{"compound": "F6InNaSr", "space_group": "P312, trigonal", "system": "under 7.5 GPa", "method": "MACE-MPA-0 (machine-learned potential)", "volume [Å3/atom]": 14.7}